{"formula": "Sr4Ag3Ga", "sg": "Pmm2, no. 25", "xc": "r2SCAN", "calculated band gap [eV]": 0.00}